Simulation summary

Q: What does r2SCAN give for Ga at the coincidence interface of Cu(111) with O-terminated α-quartz SiO2(0001) (most stable site, one solute atom per 0.66 nm², matched at 4:1 surface cells, rotated by 0°, SiO2 strained by 2.8% and 2.8%) (remark: an idealized interface, with no sites tried inside the SiO2)?
A: The smallest Ga-O spacing around the Ga solute is 1.79 Å, the smallest Ga-Cu spacing around the Ga solute is 2.29 Å, the Bader charge of solute Ga is 1.21 e and the atomic volume of the Ga solute (Voronoi) is 13.1 Å³.